Formula, Symmetry, System, Theory, Remark, Result
SnPt3S8, P2/m, -, HLE17, -, hole mass (harmonic mean over directions) 1.681 m_e
NaBiF6 (sodium hexafluorobismuthate), R-3, "V_F^× center, 32-atom host supercell", DFT (LDA), -, net spin moment of the cell 1 μB; largest spin moment on one atom 0.342 μB
Sr5Ag3, Fmmm, "Sr_i^× center, in the strontium-rich limit, using a cell of 32 atoms", DFT-r2SCAN, -, defect formation energy 1.6 eV
Mg3CuAl3Ge2(10-10), P-62m, t_film = 11.6 Å, DFT-r2SCAN, -, work function 3.9 eV
Hf2Nb2TiC5, R3m, "Ag substituting for Ti, 1 in 4", DFT-PBEsol, -, substitution energy 7.5 eV
Nb2Pt2Ag3Pd5, Cm, -, SCAN+rVV10, doubtful: it includes the strain energy of another functional's geometry, energy of formation -0.3 eV/atom
HfZrNi4Cu6, Immm, -, DFT-r2SCAN, -, density of states within about 0.4 eV of the Fermi level 0.554 states/eV per atom; energy of mixing from ZrNi2Cu3 and HfNi2Cu3 in the P6/mmm structure -0.070 meV/atom
LaYAl2, P4/mmm, "In_Al center, substituted fraction x = 1/16", DFT-PBEsol, -, density of states within about 0.4 eV of the Fermi level 0.517 states/eV per atom
TiNbMo6, Amm2, -, DFT-r2SCAN, -, lattice constant a 4.483 Å; lattice constant b 6.331 Å; lattice constant c 8.934 Å
NbIr, P4/mmm, "Ba_Nb center, substituted fraction x = 1/16", DFT-PBEsol, -, density of states within about 0.4 eV of the Fermi level 0.793 states/eV per atom
Y6ScGaN8, R-3m, "Si_N center (site 2 of 4), substituted fraction x = 1/24", r²SCAN+rVV10, -, net spin moment of the cell 1 μB; largest spin moment on one atom 0.364 μB
Ca4PdAg(110), P4/mcc, t_film = 10.4 Å, DFT-PBEsol, -, surface energy 0.7 J/m2
ZrIr2Si(001), Cmcm, t_film = 6.9 Å, DFT-r2SCAN, -, surface energy 2.9 J/m2
BeTlBr3(001), C2/m, t_film = 16.3 Å, PET-MAD-S 1.6 (machine-learned potential), -, surface energy 0.1 J/m2
Ti7MoC4, R3m, "Ti_i^× center, 24 atoms per supercell, pure elements as reference", DFT-PBEsol, -, defect formation energy 4.4 eV
AlPS4, C2/m, "sheet, 1 layer", rVV10, -, energy of formation -0.6 eV/atom
ordered TaW2.5Mo0.5, Pbam, "V_Ta^× center, 32 atoms per supercell, pure elements as reference", DFT-PBEsol, -, defect formation energy 5.0 eV
Sn2Ge6Se3Te5, Pm, "Ga substituting for Ge (site 3 of 6), 16.7% Ga", DFT-HSE06, -, calculated gap between filled and empty levels 0.000 eV
Pd3Te3Se, Cm, -, r²SCAN+SOC, -, density of states within about 0.4 eV of the Fermi level 0.499 states/eV per atom
Mg2CoZn3, R-3m, "Mg_Co^× center, 24-atom host supercell", DFT-r2SCAN, -, density of states within about 0.4 eV of the Fermi level 0.341 states/eV per atom; spin polarisation near the Fermi level -36.09 %; net spin moment of the cell 2.991 μB; largest spin moment on one atom 1.175 μB
LiMgLa2Rh2Si4, C222, -, MACE-MPA-0 (machine-learned potential), -, shear modulus (Hill average) 47.56 GPa; Young's modulus (Hill average) 122.3 GPa; highest zone-centre vibration of the computed cell 447.8 cm⁻¹; energy of mixing from MgLaRhSi2 and LiLaRhSi2 in the I-4m2 structure 6.993 meV/atom; Poisson's ratio (Hill average) 0.285; longitudinal speed of sound in a polycrystal 5.301 km/s
B2 NiMn, Pm-3m, -, DFT (LDA), -, density of states within about 0.4 eV of the Fermi level 0.914 states/eV per atom; spin polarisation near the Fermi level -34.04 %; largest spin moment on one atom 3.372 μB
wolframite-type scandium orthotantalate, -, "Re_Ta center, substituted fraction x = 1/4", MN15, "doubtful: differences from other cells or methods may come from unequal k-meshes, smearings or other settings", largest spin moment on one atom 1.779 μB
Ca3Zn2Si4, C2/m, "(010) surface, 8.2 Å film", DFT-r2SCAN, -, density of states within about 0.2 eV of the Fermi level 0.361 states/eV per atom
La5Ir2Sn, Fmmm, "Bi substituting for Sn, 1 in 4", DFT-r2SCAN, -, substitution energy -0.4 eV
NdTe (neodymium monotelluride), -, "(001) film, roughly 10 Å in thickness, outermost Nd sites occupied by La", PBEsol+SOC, -, "density of states within about 0.2 eV of the Fermi level 1.643 states/eV per atom; largest spin moment on one atom 3.228 μB; largest orbital moment on one atom, in size 2.654 μB"
Hf2PdNi3Al2, P3m1, -, r²SCAN+rVV10, -, density of states within about 0.2 eV of the Fermi level 0.558 states/eV per atom
VOBr2 (vanadium(IV) oxybromide), Immm, "sheet, 1-layer slab", DFT (LDA), -, cleavage energy 0.2 J/m2
YScAuAg, P4mm, -, PET-OMAD-S (machine-learned potential), -, volume 21 Å³/atom
CaNi4Sn2, I4/mcm, "Fe_Ni center, substituted fraction x = 1/16", DFT-PBEsol, doubtful, net spin moment of the cell 2.63 μB
ordered GaSb0.25P0.75, P63mc, -, DFT-r2SCAN, -, energy of formation -0.4 eV/atom
Pd3Ni3In14, R3m, "Tl_In center (next to 4 In and 3 Ni), substituted fraction x = 1/28", DFT-HSE06, -, density of states within about 0.4 eV of the Fermi level 0.203 states/eV per atom